First-principles data

Q: What does r2SCAN-D4//ωB97X-D3(BJ) give for gaseous Cr(CO)4⁺ (sextet, cation of: tetracarbonylchromium) (remark: a ground state's spin is unsure)?
A: The electronic spin-state splitting E_quartet − E_sextet is -0.15 eV.